Calculations on a surface O atom (bonded to H and 2 Hf, and to Mo of the adsorbate; 0.2 Å above the adsorbate-free surface's top heavy atom) beside the adsorbed product of the step O-H* + MoO2Cl2 → O-MoO2Cl* + HCl on (001)-oriented monoclinic HfO2 after surface hydroxylation (7.6 × 10¹⁴ OH/cm² in bridging sites) (surface concentration Γ = 0.95 nm⁻²) with r2SCAN on r2SCAN+rVV10 geometries (remark: the product may have lower forms) yield an initial-state Bader charge of O (no core hole) of -1.33 e and a final-state Bader charge of O, including the core-hole charge of -0.83 e.
Calculations on Ge on Hf's site in HfSiO4 (I41/amd) (charge 0, atom: O with 1 Si at 1.66 Å, 1 Ge at 1.92 Å and 1 Hf at 2.35 Å, 1.9 Å from the defect) with r2SCAN meta-GGA yield a ground-state partial charge on oxygen from Bader analysis of -1.45 e and a Bader charge difference Δq of O (defective minus pristine crystal) of 0.04 e.
Calculations on a surface O atom (bonded to 5 Al; 2.2 Å below the adsorbate-free surface's top heavy atom) beside reacted Ta(NMe2)5 (split into C8H24N4Ta (on Al and O) and C2H6N (on Al)) on pristine (0001) facet of α-phase Al2O3 (surface concentration Γ = 0.73 nm⁻²) with r2SCAN on r2SCAN+rVV10 geometries (remark: other products may be lower) yield an initial-state Bader charge of O (no core hole) of -1.70 e and a final-state Bader charge of O, including the core-hole charge of -0.99 e.
Calculations on an O atom (in C3H5O2; bonded to C, and to Si of the surface) of reacted EtCOOH (split into C3H5O2 (on Si) and H (on O)) on dehydrated amorphous SiO2 with strained, exposed Si sites and 1.4 free OH/nm² (surface concentration Γ = 0.69 nm⁻²) with r2SCAN on r2SCAN+rVV10 geometries (remark: one small patch, and a learned potential made the glass; the surface is metastable, as it has a lower form; other products may be lower) yield an initial-state Bader charge of O (no core hole) of -1.38 e, a final-state Bader charge of O, including the core-hole charge of -0.78 e and a Bader electrons gained by the adsorbate upon core-hole creation (overestimates the charge transfer) of 0.14.
With r2SCAN meta-GGA, we obtain for the vacancy–Ga complex (V_O–Ga_Hf) in HfZrO4 (Pc, monoclinic) (polar orthorhombic phase, alternating Hf/Zr (001) layers, charge state -1, O site coordinated by 2 Hf (2.04–2.14 Å) and 1 Zr (2.17 Å)) a net Bader charge of one oxygen atom located 2.4 Å from the centre of the defect of -1.31 e, a net Bader charge of one oxygen atom located 2.5 Å from the centre of the defect of -1.31 e, a net Bader charge of one hafnium atom located 2.6 Å from the centre of the defect of 2.56 e, an O Bader charge averaged over 3 atoms located 2.7 Å from the center of the defect of -1.32 e, a net Bader charge of one zirconium atom located 2.8 Å from the centre of the defect of 2.61 e and a net Bader charge of one oxygen atom located 2.9 Å from the centre of the defect of -1.34 e.
With r2SCAN on r2SCAN+rVV10 geometries, we obtain for a surface O atom (bonded to 3 Zr, and to Mo of the adsorbate; 1.1 Å below the adsorbate-free surface's top heavy atom) beside the adsorbed product of the step O-H* + MoO2Cl2 → O-MoO2Cl* + HCl on (-111)-oriented monoclinic ZrO2 after surface hydroxylation (4.5 × 10¹⁴ OH/cm² in bridging sites) (surface concentration Γ = 0.75 nm⁻²) (remark: the product may have lower forms) an initial-state Bader charge of O (no core hole) of -1.30 e and a final-state Bader charge of O, including the core-hole charge of -0.83 e.
Calculations on an O atom (bonded to 4 Hf at 2.12 to 2.29 Å; 4.1 Å into the amorphous HfO2 from the electrode's outer plane) in a stack of amorphous HfO2 sandwiched between TaN(001) electrodes with r2SCAN meta-GGA (remark: one small model of the interface) yield a ground-state atoms-in-molecules (AIM) charge on O of -1.36 e and an increase in electron population on the core-hole atom from states within about 1 eV of the Fermi energy of 0.00.
Calculations on an O atom (bonded to 3 Hf at 2.05 to 2.09 Å; 4.1 Å into the amorphous HfO2 from the electrode's outer plane) in a stack of amorphous HfO2 between TiN(001) electrodes with 5.2 more O per nm² with r2SCAN meta-GGA (remark: one small model of the interface; the stack has a lower, rebuilt form) yield a ground-state atoms-in-molecules (AIM) charge on O of -1.32 e and an increase in electron population on the core-hole atom from states within about 1 eV of the Fermi energy of 0.00.
With r2SCAN on r2SCAN+rVV10 geometries, we obtain for an O atom (bonded to H and C; donating an H bond to O) of intact adsorbed acetic acid on amorphous InGaZnO4 with 6.9 OH per nm² (coverage 0.86 per nm²) (remark: one small patch, and a learned potential made the glass; the surface is metastable, as it has a lower form) an initial-state Bader charge of O (no core hole) of -1.25 e, a final-state Bader charge of O, including the core-hole charge of -0.72 e and a Bader electrons gained by the adsorbate upon core-hole creation (overestimates the charge transfer) of 0.20.
Calculations on an interstitial O atom in TaN (P-6m2, hexagonal) (O at its preferred site, with 3 Ta and 6 N in its coordination shell) with r2SCAN meta-GGA yield a Bader charge on O of -1.15 e and a volume of the O atom's Bader basin of 7.2 Å³.
Calculations on an O atom (in O3Ru; bonded to Ru) of the adsorbed product of the step RuO4 → RuO3* + O* on adsorbate-free Cu(111) (surface concentration Γ = 1.14 nm⁻²) with r2SCAN on r2SCAN+rVV10 geometries (remark: the product may have lower forms) yield an initial-state Bader charge of O (no core hole) of -0.60 e, a final-state Bader charge of O, including the core-hole charge of -0.51 e and a Bader electrons gained by the adsorbate upon core-hole creation (overestimates the charge transfer) of 0.98.
With r2SCAN on r2SCAN+rVV10 geometries, we obtain for an O atom (in C2H5O; bonded to C, and to 3 Ru of the surface) of reacted MeCHO (turned into C2H5O (with H from the slab, on Ru)) on Ru(0001) with 1 ML of H in fcc sites (surface concentration Γ = 0.99 nm⁻²) (remark: other products may be lower) an initial-state Bader charge of O (no core hole) of -1.04 e, a final-state Bader charge of O, including the core-hole charge of -0.70 e and a Bader electrons gained by the adsorbate upon core-hole creation (overestimates the charge transfer) of 0.56.